Calculated properties

At the rev-vdW-DF2 level, an ordered monolayer of the thiol C4H10S (R-SH → RS* + ½ H2, R = butyl) on bare tetragonal W2N(001), of the β-Mo2N type (3.64 molecules per nm², 2 per cell) (remark: this kind of calculation missed its lab check; such changes were mostly too negative) shows a work-function modification Δϕ due to the coating of -0.89 eV.

At the r2SCAN+rVV10 level, the reaction OH* + H* → O* + H2(g) (elimination from an adsorbed fragment; the group's H leaves with the other site's H) at two bonded surface atoms (In-OH and N-H) on otherwise clean InN(10-10) (1.61 nm² cell) (remark: not checked against measurements; the surface rearranged as it relaxed) shows a reaction energy to separated products at the most favorable site found of 4.38 eV.